Fe single atom on divacancy-defective freestanding h-BN monolayer was studied in RPBE on r2SCAN+rVV10 geometries (remark: the same calculation in r2SCAN+rVV10 missed its lab check), where its binding energy (at its deepest site, against the free atom, positive if bound) equals 6.68 eV, its energy relative to the free atom (at the transition state for passing through) equals -6.44 eV, its energy relative to an adatom on the pristine sheet (at its deepest site) equals -6.83 eV and its energy relative to an adatom on the pristine sheet (at the transition state for passing through) equals -6.59 eV. Within DD-PBE0 on r2SCAN+rVV10 geometries, the anatase polymorph of TiO$_2$ ((101) film at -3% biaxial strain, space group C2/m) (remark: not checked against measurements) is found to have a calculated band gap of 3.60 eV.